With DFT-r2SCAN, we obtain for Sb2O5 (antimony pentoxide) [Ima2] an energy of formation of -1.2 eV/atom. As measured, Sb2O5 (C2/c) has a formation enthalpy of -971.9 kJ/mol (298 K).